Computed values

| Crystal | Space group | Case | Theory | Remark | Result | measured |
|---|---|---|---|---|---|---|
| MoZrN2 | P4/mmm | - | PET-OMat-S (machine-learned potential) | - | elastic constant C44 46.24 GPa; Poisson's ratio (Hill average) 0.349; longitudinal speed of sound in a polycrystal 6.990 km/s; transverse speed of sound in a polycrystal 3.365 km/s; elastic Debye temperature 504.7 K | - |
| BiPd | P63/mmc | +1.6% uniaxial strain along [1-100] | PW91 | - | density of states within about 0.2 eV of the Fermi level 0.505 states/eV per atom; mean Fermi velocity 8.357 10⁵ m/s; energy relative to the unstrained cell 0.649 meV/atom; uniaxial stress, positive in tension 0.551 GPa | - |
| SnPb3SeTe3 | P4/mmm | - | PET-OMAD-S (machine-learned potential) | - | bulk modulus 39 GPa | - |
| 4H-ZnS | P63mc | -0.8% biaxial strain in the (10-10) plane | rSCAN | - | calculated smallest direct gap 2.848 eV | unstrained ZnS (4H, P63mc): band gap = 3.85 eV |
| Ge4SSe2Te | Pm | - | SCAN | doubtful | electron effective mass 0.29 m_e | - |
| Fe2Mn | C2/m | - | MACE-MPA-0 (machine-learned potential) | doubtful | volume 11 Å³/atom | - |
| ZrGeSiO6 | P2 | - | SevenNet-0 (machine-learned potential) | - | volume 19 Å³/atom | - |
| rhombohedral FeBiO3 | R3c | +1% uniaxial strain along [0001] | rSCAN | not the ground state | magnetic moment 1.0 μB/atom | FeBiO3 (perovskite): saturation moment per atom = 0.01 μB (in a saturating field, 5 K, weak ferromagnetism of canted antiferromagnet, epitaxial film, SQUID magnetometry) |
| TiMoS3Se | P3m1 | -1.5% uniaxial strain along [11-20] | r2SCAN+rVV10 | doubtful: the average over energy may be far from the value at the Fermi level itself, and can even change the other way | density of states within about 0.2 eV of the Fermi level 0.121 states/eV per atom | - |
| HfTiO4 | R-3m | - | HSE06 | - | calculated smallest direct gap 3.332 eV | - |
| ordered Sn0.5Si0.5O2 | F-43m | - | PBEsol+U | - | bulk modulus 110 GPa | - |
| AlInO3 | R3c | - | PBEsol | - | calculated smallest direct gap 2.395 eV | - |
| Hf5CN4 | R-3m | -1.5% biaxial strain in the (0001) plane | PBEsol | - | density of states within about 0.2 eV of the Fermi level 0.269 states/eV per atom | - |
| Ti2MgO4 | Fd-3m | - | r2SCAN | - | density of states within about 0.4 eV of the Fermi level 0.438 states/eV per atom; spin polarisation near the Fermi level 77.95 %; largest spin moment on one atom 0.643 μB | - |
| MgPbS2 | P3m1 | - | PBEsol | - | formation energy -0.8 eV/atom | - |
| CdSn4S5 | I-4m2 | - | vdW-DF-C09 | doubtful: it relaxed to a cell whose proportions differ from the given one's by over 8% | formation energy -0.4 eV/atom | - |